Computed values

Y4CuZn2Ga (R-3m, No. 166), (11-20) facet, 7.4 Å film | r²SCAN | theoretical energy band gap: 0.00 eV
CrPd2O6 (C2/m), sheet, 3 layers | HISS | net magnetization: 0.22 μB/atom
FeCuAl (P4/nmm, No. 129), (100) facet, 7.3 Å film | PBEsol | work function: 4.09 eV
Al8Ge (I4/mmm, No. 139), V_Al^{0} defect (next to 11 Al and 1 Ge), 27-atom cell, Ge-rich | r²SCAN (remark: doubtful) | E_form: 0.59 eV
Au6Ag2In (C2/m), (010) surface, 4.2 Å film | PBEsol (remark: doubtful) | density of states N(E) averaged over approximately E_F ± 0.2 eV: 0.299 states/eV per atom
Ti2NbC (C2/m), (110) surface, 10.3 Å film | r2SCAN+rVV10 (remark: doubtful: it includes the strain energy of another functional's geometry) | surface energy: 2.61 J m-2
Pd5Au6 (C2/m, No. 12), Cd_Pd defect (next to 6 Au and 6 Pd), 1 in 15 | PET-OMAD-S (machine-learned potential) | substitution energy E_sub: -0.83 eV
MgZrAuAg (F-43m, No. 216), V_Zr^{0} defect, 32-atom cell | HSE06 | density of states N(E) averaged over approximately E_F ± 0.4 eV: 0.459 states/eV per atom
LaSO (Cmce), (110) surface, 8.0 Å film | PBEsol | ionization energy: 3.65 eV
Zn2Al7 (P-31m, No. 162), (10-10) facet, 8.5 Å film | HSE06 | work function: 3.79 eV
low cristobalite (SiO2), Nb_Si defect, 12.5% Nb | HSE06 | lattice constant a: 5.167 Å | unit-cell edge length c: 7.513 Å | mean dopant–neighbour distance over the 4 closest atoms: 1.899 Å | per-atom volume change ΔV/V_0: 10.31 %
Y6MoO12 (R-3, No. 148), Hf_Y defect, 1 in 12 | WC | net μ_spin per cell: 1 Bohr magnetons
Pt2Cu3 (C2/m), Co substituting for Pt, 1 in 12 | r²SCAN | density of states N(E) averaged over approximately E_F ± 0.4 eV: 0.524 states/eV per atom | spin polarization P close to the Fermi level: -8.83 % | net μ_spin per cell: 2.613 Bohr magnetons | largest atomic spin magnetic moment: 2.155 Bohr magnetons
NaNiO2 (Pmmn), (100) surface, 8.4 Å film | r²SCAN | surface energy: 1.85 J m-2
Sr2GeO4 (Fddd, No. 70) | rigid-ion Morse (force field) | volume per atom: 16.6 A^3/atom
Fr2PtI6, (111)-oriented film, about 13 Å thick (on the ordered crystal's own axes), with Cs for the outermost Fr | mBEEF | EA: 4.73 eV